DFT results

When cubic TeSe7 (Pm-3m, No. 221) is calculated with PBEsol (remark: doubtful: the cell and its end members may not have kept one structure), the mixing energy relative to Te and Se in the Pm-3m structure is 7.624 meV per atom.

We ran PBE+D3 on cubic TeSe3 (Im-3m, No. 229) (remark: doubtful) and found that its mixing energy relative to Te and Se in the Pm-3m structure is -7.432 meV per atom.